First-principles data

Within r²SCAN, the (001) surface of TiV5W6 [Immm] (19.5 Å film) is found to have a mean density of states in a window of roughly ±0.2 eV centred on E<sub>F</sub> of 0.968 states/eV per atom.
Mo<sub>4</sub>V [R-3m] was studied in PBEsol, where its mean density of states in a window of roughly ±0.2 eV centred on E<sub>F</sub> equals 0.521 states/eV per atom, its modulus of rigidity (Hill average) equals 121.3 GPa, its polycrystalline Young's modulus (Hill) equals 316.0 GPa, its elastic constant C<sub>11</sub> equals 420.0 GPa, its elastic constant C<sub>12</sub> equals 179.7 GPa and its elastic constant C<sub>13</sub> equals 199.7 GPa.
Within PBEsol, a (1 0 0) slab of Ca<sub>2</sub>Ir<sub>2</sub>Ni [Immm] (8.7 Å thick film) (remark: doubtful) is found to have a mean density of states in a window of roughly ±0.2 eV centred on E<sub>F</sub> of 0.889 states/eV per atom.
Within HSE06, the (110) surface of La3Au2Si4 [C2/m] (7.9 Å film) is found to have a mean density of states in a window of roughly ±0.2 eV centred on E<sub>F</sub> of 0.234 states/eV per atom.
Within PBEsol, NbNiAl2 [I-4m2] is found to have a mean density of states in a window of roughly ±0.2 eV centred on E<sub>F</sub> of 0.855 states/eV per atom and an average Fermi velocity of 2.905 10⁵ m/s.
Within rVV10, the (010) surface of PuNiC2 [Amm2] (9.0 Å film) is found to have a mean density of states in a window of roughly ±0.2 eV centred on E<sub>F</sub> of 1.468 states/eV per atom, a spin polarization ratio near the Fermi energy of 71.72 % and a maximum local spin moment of 4.828 μ_B.
Ge<sub>2</sub>SiSn<sub>2</sub> [C2/m] was studied in PBEsol, where its mean density of states in a window of roughly ±0.2 eV centred on E<sub>F</sub> equals 0.505 states/eV per atom.
Within r²SCAN+D3(BJ)-ATM, a (1 1 0) slab of AsNV<sub>3</sub> [Cmcm] (8.8 Å thick film) is found to have a mean density of states in a window of roughly ±0.2 eV centred on E<sub>F</sub> of 0.772 states/eV per atom.
Within PBEsol+SOC, a (1 1 0) slab of FeLuNO [P4/mmm] (4.6 Å thick film) is found to have a mean density of states in a window of roughly ±0.2 eV centred on E<sub>F</sub> of 0.492 states/eV per atom, a maximum local spin moment of 3.360 μ_B and a maximum absolute local orbital moment of 0.082 μ_B.
The (100) surface of ScTi2PtN [I4/mcm] (8.5 Å film) was studied in HISS, where its mean density of states in a window of roughly ±0.2 eV centred on E<sub>F</sub> equals 0.202 states/eV per atom.
The (10-11) surface of AgCu8 [R-3] (7.6 Å film) was studied in HSE06, where its mean density of states in a window of roughly ±0.2 eV centred on E<sub>F</sub> equals 0.251 states/eV per atom.
A (110) film of Sr3Zn2Sn4 (about 9 Å thick (on the ordered crystal's own axes), with Ge for the outermost Sn) was studied in PBEsol, where its mean density of states in a window of roughly ±0.2 eV centred on E<sub>F</sub> equals 0.426 states/eV per atom.
Within r²SCAN+SOC, a (1 0 1) slab of Ag<sub>2</sub>AuS<sub>2</sub> [I4/mmm] (3.6 Å thick film) is found to have a mean density of states in a window of roughly ±0.2 eV centred on E<sub>F</sub> of 0.293 states/eV per atom.
A (010) thin film of CoNi<sub>3</sub>Pt<sub>3</sub> (film thickness ~7 Å, plane indexed on the ordered lattice, Au replacing the outermost Pt atoms) was studied in BLYP, where its mean density of states in a window of roughly ±0.2 eV centred on E<sub>F</sub> equals 1.327 states/eV per atom, its spin polarization ratio near the Fermi energy equals -66.19 % and its maximum local spin moment equals 1.897 μ_B.
The (100) surface of Ca2Ni2Zn [Immm] (6.1 Å film) was studied in r²SCAN+rVV10 (remark: doubtful), where its mean density of states in a window of roughly ±0.2 eV centred on E<sub>F</sub> equals 0.498 states/eV per atom.
The (010) surface of TiRuSi [Pnma] (7.9 Å film) was studied in HSE06, where its mean density of states in a window of roughly ±0.2 eV centred on E<sub>F</sub> equals 0.525 states/eV per atom.
Co<sub>2</sub>NiPt [I4/mmm] was studied in r²SCAN, where its mean density of states in a window of roughly ±0.2 eV centred on E<sub>F</sub> equals 0.711 states/eV per atom, its average Fermi velocity equals 4.415 10⁵ m/s, its spin polarization ratio near the Fermi energy equals -61.19 % and its maximum local spin moment equals 2.071 μ_B.
Within WC, As<sub>2</sub>CrLa [R-3m] is found to have a mean density of states in a window of roughly ±0.2 eV centred on E<sub>F</sub> of 0.165 states/eV per atom, an average Fermi velocity of 5.404 10⁵ m/s, a spin polarization ratio near the Fermi energy of 1.11 % and a maximum local spin moment of 3.261 μ_B.
Within r²SCAN+D3(BJ), a (11-20) slab of Ag<sub>4</sub>Al<sub>3</sub> [R3m] (7.3 Å thick film) (remark: doubtful) is found to have a mean density of states in a window of roughly ±0.2 eV centred on E<sub>F</sub> of 0.337 states/eV per atom.
A (11-20) slab of BCaSi [P-6m2] (8.8 Å thick film) was studied in WC (remark: doubtful), where its mean density of states in a window of roughly ±0.2 eV centred on E<sub>F</sub> equals 0.393 states/eV per atom.
A (1 1 0) slab of AlNbNiRu [F-43m] (6.4 Å thick film) was studied in SG4, where its mean density of states in a window of roughly ±0.2 eV centred on E<sub>F</sub> equals 0.695 states/eV per atom.
A (1 0 0) slab of Au<sub>2</sub>Ga<sub>2</sub>Y [P4/nmm] (8.5 Å thick film) was studied in HSE06 (remark: doubtful: the cells may differ in a second way, such as a distortion that only some of them made, so their differences needn't come from the stated change), where its mean density of states in a window of roughly ±0.2 eV centred on E<sub>F</sub> equals 0.339 states/eV per atom.
Within MS-B86bl, a (110) thin film of Au<sub>3</sub>Pt (≈8-Å-thick layer, film plane {100} in the underlying cubic frame) is found to have a mean density of states in a window of roughly ±0.2 eV centred on E<sub>F</sub> of 0.457 states/eV per atom.
Within PBEsol, a (0 1 0) slab of CoFe<sub>2</sub>Mn<sub>3</sub> [Cmm2] (7.9 Å thick film) (remark: doubtful) is found to have a mean density of states in a window of roughly ±0.2 eV centred on E<sub>F</sub> of 1.350 states/eV per atom, a spin polarization ratio near the Fermi energy of 13.68 % and a maximum local spin moment of 3.070 μ_B.
A (100) thin film of HfMoZr (around 8 Å in thickness) was studied in LDA, where its mean density of states in a window of roughly ±0.2 eV centred on E<sub>F</sub> equals 1.310 states/eV per atom.
Within r²SCAN, a (0 1 0) slab of Al<sub>2</sub>Au<sub>2</sub>Zn [Pmmn] (4.3 Å thick film) is found to have a mean density of states in a window of roughly ±0.2 eV centred on E<sub>F</sub> of 0.364 states/eV per atom.
Within PBEsol, a (1 0 1) slab of Ba<sub>2</sub>La<sub>4</sub>O<sub>2</sub>Sb<sub>3</sub> [I4/mmm] (9.7 Å thick film) is found to have a mean density of states in a window of roughly ±0.2 eV centred on E<sub>F</sub> of 0.688 states/eV per atom.
A (0 0 1) slab of Ni<sub>4</sub>P<sub>2</sub>Sr [P4<sub>2</sub>/mnm] (5.2 Å thick film) was studied in PBEsol (remark: doubtful), where its mean density of states in a window of roughly ±0.2 eV centred on E<sub>F</sub> equals 0.869 states/eV per atom.
A (11-20) slab of GaPdSc [P-6m2] (6.5 Å thick film) was studied in r²SCAN+SOC, where its mean density of states in a window of roughly ±0.2 eV centred on E<sub>F</sub> equals 0.826 states/eV per atom.
A (0 0 1) slab of lanthanum cobalt oxide (LaCoO<sub>3</sub>) [Pnma] (10.8 Å thick film) was studied in BEEF-vdW, where its mean density of states in a window of roughly ±0.2 eV centred on E<sub>F</sub> equals 0.799 states/eV per atom, its spin polarization ratio near the Fermi energy equals -62.18 % and its maximum local spin moment equals 1.760 μ_B.
The (10-10) surface of IrNi [R-3m] (6.1 Å film) was studied in vdW-DF, where its mean density of states in a window of roughly ±0.2 eV centred on E<sub>F</sub> equals 1.720 states/eV per atom.
A (1 0 0) slab of AgMg<sub>6</sub>Rh [I4/mmm] (4.6 Å thick film) was studied in r²SCAN+SOC, where its mean density of states in a window of roughly ±0.2 eV centred on E<sub>F</sub> equals 0.656 states/eV per atom.